Within Meep, on r²SCAN, Bi3Te4 in R-3m, rhombohedral (gap: HSE06, wavelength: 215, period: 100, width: 30, height: 150) is found to have an extinction ratio of the wire-grid polarizer at 215 nm of 4.1 dB and a wire grid polariser transmission at 215 nm of 20 %.